Calculated properties

1. C₂₂H₂₆Br₂N₂O₂ (P-1): r2SCAN+rVV10 electron mass (at 18° from the normal to the ac plane) 2.6 m_e, electron mass (at 12° from [10−1]) 6.1 m_e
2. Sr₃GeS₄ (Pmmm): r2SCAN+rVV10 electron mass (along b) 0.083 m_e, electron mass (along a) 1.8 m_e
3. Cu₃NbSeS₃ (R3m): r2SCAN meta-GGA electron mass (in the ab plane) 1.3 m_e, electron mass (along c) 1.1 m_e
4. VP₂O₆ (C2/c): r2SCAN+U electron mass (along c) 0.43 m_e, electron mass (along b) 0.60 m_e, electron mass (normal to the bc plane) 0.66 m_e
5. Ca₂YbSbBr₃ (P4/mmm): r2SCAN+rVV10 electron mass (in the ab plane) 0.52 m_e, electron mass (along c) 0.28 m_e
6. Cs₄HSeBr (I4mm): r2SCAN+rVV10 electron mass (in the ab plane) 0.37 m_e, electron mass (along c) 0.67 m_e
7. RbNaGeO₃ (Pna2₁): r2SCAN meta-GGA electron mass (along c) 0.42 m_e, electron mass (along a) 0.43 m_e, electron mass (along b) 0.44 m_e
8. YGe₂TaO₈ (I-4m2): r2SCAN meta-GGA electron mass (in the ab plane) 1.8 m_e, electron mass (along c) 3.4 m_e
9. C8H20S2Si2 (P-1): r2SCAN+rVV10 electron mass (at 11° from [11−1]) 3.0 m_e, electron mass (at 21° from [011]) 3.9 m_e, electron mass (at 28° from the normal to the bc plane) 7.3 m_e
10. SrGaSbO₅ (C2/c): r2SCAN meta-GGA electron mass (along b) 0.34 m_e, electron mass (at 11° from the normal to the ab plane) 0.35 m_e, electron mass (at 11° from a) 0.37 m_e
11. C12H4O2S5 (P-1): r2SCAN+rVV10 electron mass (at 23° from [011]) 1.9 m_e, electron mass (at 21° from the normal to the bc plane) 2.9 m_e, electron mass (at 10° from [11−1]) 5.4 m_e
12. SrCdP₄O₁₂ (P2₁/c): r2SCAN meta-GGA electron mass (at 9° from the normal to the ab plane) 0.54 m_e, electron mass (along b) 0.56 m_e, electron mass (at 9° from a) 0.60 m_e
13. SrSnF₄ (P4/nmm): r2SCAN+rVV10 electron mass (in the ab plane) 0.45 m_e, electron mass (along c) 47 m_e
14. AgBiO₂ (P2₁/m): r2SCAN+rVV10 electron mass (along b) 0.36 m_e, electron mass (at 3° from a) 0.44 m_e, electron mass (at 3° from the normal to the ab plane) 1.2 m_e
15. SrPS₄ (P-1): r2SCAN+rVV10 electron mass (at 17° from the normal to the bc plane) 1.9 m_e, electron mass (at 16° from the normal to the ab plane) 2.1 m_e, electron mass (at 12° from b) 6.4 m_e
16. Cs₂Er₂NpSe₆ (C2/m): r2SCAN+rVV10 electron mass (along b) 2.4 m_e, electron mass (along a) 5.7 m_e
17. Na₂Y(CO₃)₂(OH) (C2/c): r2SCAN+rVV10 electron mass (at 9° from c) 1.3 m_e, electron mass (at 9° from the normal to the bc plane) 2.3 m_e, electron mass (along b) 3.6 m_e
18. BaPdHfSe3 (Cmcm): r2SCAN meta-GGA electron mass (along a) 0.23 m_e, electron mass (along c) 1.1 m_e, electron mass (along b) 6.6 m_e
19. BiCl3 (Pnma): r2SCAN+rVV10 electron mass (along b) 0.51 m_e, electron mass (along c) 0.57 m_e, electron mass (along a) 1.4 m_e
20. TcCl₂F₅ (P-1): r2SCAN+rVV10 electron mass (at 19° from the normal to the ab plane) 4.8 m_e, electron mass (at 13° from b) 5.6 m_e
21. C₁₈H₁₈ClNO (P-1): r2SCAN+rVV10 electron mass (at 11° from b) 2.8 m_e, electron mass (at 5° from a) 6.0 m_e, electron mass (at 5° from the normal to the ab plane) 24 m_e
22. MgFeSiO₄ (Pnma): r2SCAN+U electron mass (along a) 0.53 m_e, electron mass (along b) 0.55 m_e, electron mass (along c) 0.56 m_e
23. Ba₃Sr₃PuO₈ (R-3m): r2SCAN meta-GGA electron mass (in the ab plane) 3.4 m_e, electron mass (along c) 1.9 m_e
24. Ca₂TaMoO₆ (C2/m): r2SCAN+U electron mass (normal to the bc plane) 0.65 m_e, electron mass (along b) 1.1 m_e, electron mass (along c) 1.1 m_e
25. vanadium dioxide(M1): r2SCAN+U electron mass (along b) 0.78 m_e, electron mass (at 2° from a) 1.2 m_e, electron mass (at 2° from the normal to the ab plane) 2.2 m_e
26. C₅H₃CuIN₃S (P2₁/c): r2SCAN+rVV10 electron mass (along b) 5.7 m_e, electron mass (at 12° from [10−1]) 6.2 m_e, electron mass (at 8° from [101]) 10 m_e
27. Cs₂NiFeS₄ (Fddd): r2SCAN+rVV10 electron mass (along a) 0.96 m_e, electron mass (along b) 2.9 m_e
28. Ca₂PtO₄ (Pbam): r2SCAN meta-GGA electron mass (along c) 0.74 m_e, electron mass (along a) 1.3 m_e, electron mass (along b) 3.2 m_e
29. Cs₃Mo₂Br₉ (P6₃/mmc): r2SCAN+U+rVV10 electron mass (in the ab plane) 1.9 m_e, electron mass (along c) 37 m_e
30. Cs2FeCuH6 (P-3m1): r2SCAN meta-GGA electron mass (in the ab plane) 4.2 m_e, electron mass (along c) 1.5 m_e
31. MgMn₄Cr₂O₁₂ (C2): r2SCAN+U+rVV10 electron mass (along b) 2.5 m_e, electron mass (at 4° from a) 3.6 m_e, electron mass (at 4° from the normal to the ab plane) 6.0 m_e
32. K₂ZrGe₂O₆ (C2/m): r2SCAN meta-GGA electron mass (at 12° from [101]) 0.41 m_e, electron mass (along b) 0.80 m_e, electron mass (at 12° from [10−1]) 1.1 m_e